Au₂LiKS₂ (Amm2) by PBE => formation energy -0.67 eV/atom
PdPtSi₂ (Cc) by PBE => formation energy -0.61 eV/atom
ScTiLa₂O₆ (P4/mmm) by PBEsol => formation energy -3.34 eV/atom
MoPtSe₃Te (P3m1) by MACE-MPA-0 (machine-learned potential) (remark: doubtful: it includes the strain energy of another functional's geometry) => formation energy -0.23 eV/atom
Ag₄PbSb₂ (R-3m) by r²SCAN => formation energy 0.02 eV/atom
AuCs₃Te (P6₃/mmc) by PBE (remark: doubtful: it includes the strain energy of another functional's geometry) => formation energy -0.54 eV/atom
Zr₂TaC₂N (P3m1) by LDA (remark: doubtful: it includes the strain energy of another functional's geometry) => formation energy -1.22 eV/atom
LiNa₅Te₆ (P-62m) by PBEsol => formation energy -0.67 eV/atom